AlGa2BN4 [No. 6], under biaxial strain of -2% in the (001) plane / DFT (LDA) / theoretical lowest direct bandgap 2.285 eV
TiZr2HfO8 [No. 111] / SCAN / theoretical lowest direct bandgap 3.801 eV
KAgBr2 [P-3m1] / DFT (r2SCAN) / theoretical lowest direct bandgap 2.950 eV
Ba3Y2O5F2 [I4/mmm], on the lattice of Ba3In2O5F2 / DFT (LDA) / theoretical lowest direct bandgap 3.130 eV
gallium(III) nitride (GaN) [No. 194] / GW (G₀W₀@PBEsol) / theoretical lowest direct bandgap 2.863 eV [experiment: GaN (P63mc): band gap 3.39 eV (300 K)]
WSTe [R3m], +1% biaxial strain in the (0001) plane / GW (G₀W₀@PBE) / theoretical lowest direct bandgap 1.846 eV
AlGa2As2Sb [No. 8], uniaxially strained by -1.5% along [001] / DFT (PBE) / theoretical lowest direct bandgap 0.406 eV
In8GeSiO16 [P-1], at 6 GPa / PBE0@PBE / theoretical lowest direct bandgap 3.656 eV
Sn3GeO8 [No. 65] / HSE06@PBE / theoretical lowest direct bandgap 2.301 eV
BaPI [No. 9], under biaxial strain of -1.2% in the (100) plane / DFT (PBEsol) / theoretical lowest direct bandgap 0.231 eV
Cu5Tl3O4 [No. 5] / DFT (r2SCAN) / theoretical lowest direct bandgap 1.101 eV
indium monosulfide (InS), nanosheet / TPSS / theoretical lowest direct bandgap 2.261 eV
Sc2GaAlO6 [P-6m2], -2% biaxial strain in the (0001) plane / DFT (r2SCAN) / theoretical lowest direct bandgap 4.244 eV
MoW3Se8 [No. 44], under biaxial strain of -2.25% in the (010) plane / hybrid DFT (HSE06) / theoretical lowest direct bandgap 1.601 eV
Li7AgO4 [P-43m], on the lattice of NaLi7O4 / PBE+D2 / theoretical lowest direct bandgap 3.175 eV
In2Al4PAs5 [Cm] / HSE06@PBE / theoretical lowest direct bandgap 2.010 eV